NaCuC₂ (P4/mmm) (uniaxial strain ε = -0.5% along [100]) was studied in rev-vdW-DF2, where its energy relative to the unstrained structure equals 0.091 meV per atom and its stress along the uniaxial loading direction (positive for tension) equals -0.210 GPa.
Sr4SSe3 (Cmmm) was studied in DFT (PBEsol) (remark: doubtful), where its average electron effective mass equals 0.38 m_0.
Within DD-RSH-CAM, Sr₂Pb₄Te₅S (C2/m) (at the lattice parameters of Sr₂Sn₄Te₅S) is found to have a calculated direct band gap of 1.649 eV.
Within DFT-LDA, rock-salt titanium(IV) carbide (uniaxial strain ε = -1% along [111]) is found to have a minimum optical phonon frequency ω_min at the Γ point (imaginary modes negative) of 550.1 1/cm.